Relaxed structures from a DFT study of the reaction SiH3CH3(g) → SiH2CH3* + H* (dissociative adsorption) at the two atoms of one dimer (bare Si and bare Si) on clean Si(001)-2×1, strained by +1.5% in its plane

They can include metastable forms and reference structures, such as a clean host or a free molecule. Learned potentials proposed many of the starting structures, and made any amorphous part.

A slab (CH38Si113), relaxed in r2SCAN+rVV10 with the first 64 atoms held:
152
Lattice="15.6054 0 0 0 15.6054 0 0 0 25" pbc="T T F"
H 1.951 0.807 6
H 5.852 0.807 6
H 9.753 0.807 6
H 13.655 0.807 6
H 1.951 3.094 6
H 5.852 3.094 6
H 9.753 3.094 6
H 13.655 3.094 6
H 1.951 4.708 6
H 5.852 4.708 6
H 9.753 4.708 6
H 13.655 4.708 6
H 1.951 6.996 6
H 5.852 6.996 6
H 9.753 6.996 6
H 13.655 6.996 6
H 1.951 8.61 6
H 5.852 8.61 6
H 9.753 8.61 6
H 13.655 8.61 6
H 1.951 10.897 6
H 5.852 10.897 6
H 9.753 10.897 6
H 13.655 10.897 6
H 1.951 12.511 6
H 5.852 12.511 6
H 9.753 12.511 6
H 13.655 12.511 6
H 1.951 14.798 6
H 5.852 14.798 6
H 9.753 14.798 6
H 13.655 14.798 6
Si 1.951 1.951 6.955
Si 5.852 1.951 6.955
Si 9.753 1.951 6.955
Si 13.655 1.951 6.955
Si 1.951 5.852 6.955
Si 5.852 5.852 6.955
Si 9.753 5.852 6.955
Si 13.655 5.852 6.955
Si 1.951 9.753 6.955
Si 5.852 9.753 6.955
Si 9.753 9.753 6.955
Si 13.655 9.753 6.955
Si 1.951 13.655 6.955
Si 5.852 13.655 6.955
Si 9.753 13.655 6.955
Si 13.655 13.655 6.955
Si 0 1.951 8.3
Si 3.901 1.951 8.3
Si 7.803 1.951 8.3
Si 11.704 1.951 8.3
Si 0 5.852 8.3
Si 3.901 5.852 8.3
Si 7.803 5.852 8.3
Si 11.704 5.852 8.3
Si 0 9.753 8.3
Si 3.901 9.753 8.3
Si 7.803 9.753 8.3
Si 11.704 9.753 8.3
Si 0 13.655 8.3
Si 3.901 13.655 8.3
Si 7.803 13.655 8.3
Si 11.704 13.655 8.3
Si 3.948 0 9.632
Si 7.762 0 9.633
Si 11.743 3.902 9.633
Si 15.559 3.901 9.63
Si 3.948 7.803 9.631
Si 7.758 7.803 9.629
Si 11.744 11.703 9.634
Si 15.559 11.704 9.631
Si 11.739 0 9.651
Si 15.572 0 9.654
Si 3.937 3.901 9.652
Si 7.766 3.9 9.651
Si 11.737 7.803 9.651
Si 15.572 7.803 9.651
Si 3.938 11.704 9.653
Si 7.77 11.704 9.654
Si 1.973 0 10.881
Si 9.738 0 10.883
Si 1.93 3.9 10.876
Si 9.766 3.901 10.882
Si 1.972 7.802 10.878
Si 9.731 7.803 10.878
Si 1.931 11.705 10.877
Si 9.771 11.699 10.889
Si 5.854 0.001 11.073
Si 13.654 0.001 11.107
Si 5.853 3.903 11.107
Si 13.652 3.902 11.071
Si 5.853 7.802 11.072
Si 13.656 7.803 11.102
Si 5.854 11.702 11.108
Si 13.652 11.705 11.072
Si 1.95 1.952 12.188
Si 9.756 1.95 12.191
Si 1.953 5.849 12.183
Si 9.745 5.85 12.178
Si 9.752 9.749 12.192
Si 1.956 9.754 12.183
Si 1.952 13.653 12.187
Si 9.755 13.655 12.19
Si 5.857 1.937 12.489
Si 13.653 1.969 12.487
Si 13.65 5.84 12.482
Si 5.863 5.869 12.489
Si 5.865 9.736 12.488
Si 13.651 9.767 12.484
Si 13.652 13.64 12.486
Si 5.857 13.671 12.486
Si 3.787 1.847 13.714
Si 7.925 1.849 13.717
Si 0.114 2.063 13.713
Si 11.59 2.067 13.72
Si 0.115 5.742 13.704
Si 11.566 5.762 13.675
Si 3.789 5.956 13.709
Si 7.927 5.98 13.724
Si 3.793 9.649 13.709
Si 7.927 9.623 13.729
Si 11.576 9.843 13.698
Si 0.118 9.863 13.704
Si 0.115 13.55 13.711
Si 11.589 13.547 13.716
Si 3.789 13.764 13.713
Si 7.924 13.759 13.714
Si 0.984 0.003 14.436
Si 10.721 0.004 14.439
Si 2.911 3.903 14.441
Si 8.79 3.919 14.427
Si 0.986 7.802 14.425
Si 2.921 11.706 14.438
Si 8.784 11.688 14.424
Si 10.781 7.797 14.596
Si 3.212 0.002 15.122
Si 8.494 0 15.125
Si 0.678 3.906 15.132
Si 11.019 3.928 15.109
Si 3.21 7.804 15.11
Si 0.69 11.705 15.12
Si 11.009 11.692 15.107
Si 8.452 7.8 15.212
H 13.562 6.692 16.018
H 13.724 9.748 16.226
H 11.404 7.785 16.255
Si 12.797 7.573 16.928
C 13.556 9.241 17.178
H 14.524 9.132 17.673
H 12.922 9.879 17.795
H 12.415 6.869 18.172

A slab (CH38Si113), relaxed in r2SCAN+rVV10 with the first 64 atoms held:
152
Lattice="15.6054 0 0 0 15.6054 0 0 0 25" pbc="T T F"
H 1.951 0.807 6
H 5.852 0.807 6
H 9.753 0.807 6
H 13.655 0.807 6
H 1.951 3.094 6
H 5.852 3.094 6
H 9.753 3.094 6
H 13.655 3.094 6
H 1.951 4.708 6
H 5.852 4.708 6
H 9.753 4.708 6
H 13.655 4.708 6
H 1.951 6.996 6
H 5.852 6.996 6
H 9.753 6.996 6
H 13.655 6.996 6
H 1.951 8.61 6
H 5.852 8.61 6
H 9.753 8.61 6
H 13.655 8.61 6
H 1.951 10.897 6
H 5.852 10.897 6
H 9.753 10.897 6
H 13.655 10.897 6
H 1.951 12.511 6
H 5.852 12.511 6
H 9.753 12.511 6
H 13.655 12.511 6
H 1.951 14.798 6
H 5.852 14.798 6
H 9.753 14.798 6
H 13.655 14.798 6
Si 1.951 1.951 6.955
Si 5.852 1.951 6.955
Si 9.753 1.951 6.955
Si 13.655 1.951 6.955
Si 1.951 5.852 6.955
Si 5.852 5.852 6.955
Si 9.753 5.852 6.955
Si 13.655 5.852 6.955
Si 1.951 9.753 6.955
Si 5.852 9.753 6.955
Si 9.753 9.753 6.955
Si 13.655 9.753 6.955
Si 1.951 13.655 6.955
Si 5.852 13.655 6.955
Si 9.753 13.655 6.955
Si 13.655 13.655 6.955
Si 0 1.951 8.3
Si 3.901 1.951 8.3
Si 7.803 1.951 8.3
Si 11.704 1.951 8.3
Si 0 5.852 8.3
Si 3.901 5.852 8.3
Si 7.803 5.852 8.3
Si 11.704 5.852 8.3
Si 0 9.753 8.3
Si 3.901 9.753 8.3
Si 7.803 9.753 8.3
Si 11.704 9.753 8.3
Si 0 13.655 8.3
Si 3.901 13.655 8.3
Si 7.803 13.655 8.3
Si 11.704 13.655 8.3
Si 3.947 0 9.632
Si 7.761 0 9.632
Si 11.743 3.902 9.633
Si 15.559 3.901 9.63
Si 3.947 7.803 9.631
Si 7.758 7.804 9.63
Si 11.744 11.703 9.634
Si 15.559 11.704 9.631
Si 11.74 0 9.651
Si 15.572 0 9.653
Si 3.936 3.901 9.653
Si 7.766 3.9 9.651
Si 11.737 7.803 9.652
Si 15.572 7.804 9.651
Si 3.938 11.704 9.653
Si 7.77 11.704 9.654
Si 1.973 0.001 10.881
Si 9.737 0.001 10.88
Si 1.929 3.902 10.879
Si 9.767 3.902 10.883
Si 1.972 7.803 10.879
Si 9.731 7.804 10.879
Si 1.931 11.705 10.877
Si 9.771 11.698 10.89
Si 5.854 0 11.073
Si 13.656 0.002 11.105
Si 5.852 3.902 11.107
Si 13.653 3.902 11.07
Si 5.853 7.803 11.073
Si 13.657 7.804 11.103
Si 5.854 11.701 11.108
Si 13.653 11.703 11.073
Si 9.754 1.95 12.189
Si 1.951 1.953 12.188
Si 1.951 5.853 12.188
Si 9.744 5.85 12.181
Si 9.752 9.749 12.195
Si 1.955 9.755 12.184
Si 1.952 13.654 12.187
Si 9.754 13.657 12.185
Si 5.856 1.935 12.487
Si 13.654 1.968 12.486
Si 13.653 5.839 12.481
Si 5.861 5.869 12.487
Si 5.864 9.735 12.49
Si 13.652 9.766 12.487
Si 13.657 13.64 12.483
Si 5.856 13.669 12.487
Si 3.787 1.845 13.713
Si 7.923 1.847 13.715
Si 0.116 2.061 13.714
Si 11.589 2.067 13.717
Si 0.114 5.741 13.713
Si 11.57 5.757 13.674
Si 3.788 5.961 13.711
Si 7.923 5.979 13.722
Si 3.79 9.646 13.711
Si 7.926 9.619 13.732
Si 11.576 9.842 13.702
Si 0.119 9.862 13.707
Si 0.117 13.545 13.713
Si 11.591 13.553 13.707
Si 3.787 13.761 13.714
Si 7.924 13.756 13.713
Si 0.984 0 14.435
Si 10.722 0.006 14.437
Si 2.915 3.903 14.437
Si 8.79 3.918 14.421
Si 0.991 7.802 14.427
Si 2.918 11.703 14.439
Si 8.785 11.686 14.426
Si 10.778 7.794 14.598
Si 3.212 0.001 15.124
Si 8.497 -0.002 15.12
Si 0.686 3.902 15.134
Si 11.017 3.925 15.106
Si 3.213 7.804 15.124
Si 0.686 11.702 15.13
Si 11.013 11.704 15.099
Si 8.452 7.794 15.212
H 11.584 7.525 16.12
H 13.616 9.803 16.361
H 14.31 8.276 16.949
C 13.591 9.068 17.168
Si 11.888 8.381 17.391
H 10.809 9.38 17.495
H 13.909 9.572 18.084
H 11.778 7.335 18.432

A slab (CH38Si113), relaxed in r2SCAN+rVV10 with the first 64 atoms held:
152
Lattice="15.6054 0 0 0 15.6054 0 0 0 25" pbc="T T F"
H 1.951 0.807 6
H 5.852 0.807 6
H 9.753 0.807 6
H 13.655 0.807 6
H 1.951 3.094 6
H 5.852 3.094 6
H 9.753 3.094 6
H 13.655 3.094 6
H 1.951 4.708 6
H 5.852 4.708 6
H 9.753 4.708 6
H 13.655 4.708 6
H 1.951 6.996 6
H 5.852 6.996 6
H 9.753 6.996 6
H 13.655 6.996 6
H 1.951 8.61 6
H 5.852 8.61 6
H 9.753 8.61 6
H 13.655 8.61 6
H 1.951 10.897 6
H 5.852 10.897 6
H 9.753 10.897 6
H 13.655 10.897 6
H 1.951 12.511 6
H 5.852 12.511 6
H 9.753 12.511 6
H 13.655 12.511 6
H 1.951 14.798 6
H 5.852 14.798 6
H 9.753 14.798 6
H 13.655 14.798 6
Si 1.951 1.951 6.955
Si 5.852 1.951 6.955
Si 9.753 1.951 6.955
Si 13.655 1.951 6.955
Si 1.951 5.852 6.955
Si 5.852 5.852 6.955
Si 9.753 5.852 6.955
Si 13.655 5.852 6.955
Si 1.951 9.753 6.955
Si 5.852 9.753 6.955
Si 9.753 9.753 6.955
Si 13.655 9.753 6.955
Si 1.951 13.655 6.955
Si 5.852 13.655 6.955
Si 9.753 13.655 6.955
Si 13.655 13.655 6.955
Si 0 1.951 8.3
Si 3.901 1.951 8.3
Si 7.803 1.951 8.3
Si 11.704 1.951 8.3
Si 0 5.852 8.3
Si 3.901 5.852 8.3
Si 7.803 5.852 8.3
Si 11.704 5.852 8.3
Si 0 9.753 8.3
Si 3.901 9.753 8.3
Si 7.803 9.753 8.3
Si 11.704 9.753 8.3
Si 0 13.655 8.3
Si 3.901 13.655 8.3
Si 7.803 13.655 8.3
Si 11.704 13.655 8.3
Si 11.746 0 9.632
Si 15.559 0 9.634
Si 3.952 3.902 9.632
Si 7.767 3.9 9.634
Si 11.742 3.897 9.648
Si 15.579 3.899 9.65
Si 3.934 7.803 9.65
Si 7.756 7.803 9.648
Si 11.725 7.803 9.638
Si 15.558 7.803 9.63
Si 3.952 11.703 9.633
Si 7.77 11.704 9.636
Si 11.742 11.708 9.649
Si 3.933 0 9.65
Si 7.771 0.001 9.655
Si 15.579 11.706 9.65
Si 1.929 0.002 10.88
Si 9.776 0 10.886
Si 1.977 3.903 10.881
Si 9.746 3.884 10.885
Si 1.928 7.806 10.875
Si 9.745 7.803 10.894
Si 1.976 11.704 10.883
Si 9.749 11.716 10.89
Si 5.848 0.001 11.101
Si 13.65 0 11.076
Si 5.859 3.904 11.076
Si 13.661 3.891 11.094
Si 5.842 7.803 11.107
Si 13.642 7.803 11.062
Si 5.86 11.701 11.076
Si 13.661 11.714 11.097
Si 9.753 1.943 12.199
Si 1.95 1.952 12.19
Si 9.694 5.838 12.18
Si 1.951 5.858 12.183
Si 1.949 9.751 12.189
Si 9.701 9.762 12.192
Si 1.948 13.656 12.188
Si 9.753 13.663 12.197
Si 13.651 1.936 12.493
Si 5.846 1.964 12.482
Si 5.861 5.838 12.491
Si 13.674 5.86 12.461
Si 13.676 9.743 12.466
Si 5.862 9.767 12.492
Si 5.847 13.643 12.48
Si 13.651 13.671 12.493
Si 0.115 1.841 13.716
Si 11.589 1.825 13.734
Si 7.907 2.047 13.713
Si 3.783 2.063 13.718
Si 3.79 5.747 13.705
Si 7.922 5.825 13.728
Si 11.594 5.833 13.652
Si 0.122 5.963 13.71
Si 0.119 9.643 13.722
Si 7.922 9.775 13.732
Si 11.604 9.764 13.674
Si 3.791 9.863 13.708
Si 3.783 13.55 13.712
Si 7.907 13.558 13.712
Si 0.115 13.766 13.717
Si 11.586 13.779 13.73
Si 2.912 0.004 14.439
Si 8.784 0 14.437
Si 10.632 3.842 14.414
Si 0.988 3.901 14.43
Si 2.924 7.805 14.426
Si 10.56 7.798 14.389
Si 0.988 11.707 14.438
Si 10.636 11.76 14.415
Si 8.366 7.799 14.991
Si 0.685 0.002 15.135
Si 3.213 3.911 15.129
Si 8.428 3.916 15.089
Si 0.696 7.799 15.134
Si 3.215 11.704 15.124
Si 8.432 11.688 15.084
Si 11.012 15.603 15.149
H 13.251 7.649 15.939
H 13.486 4.623 16.111
H 14.941 5.249 16.904
C 13.857 5.15 16.994
Si 13.069 6.835 17.175
H 11.603 6.708 17.401
H 13.644 4.532 17.868
H 13.667 7.581 18.309
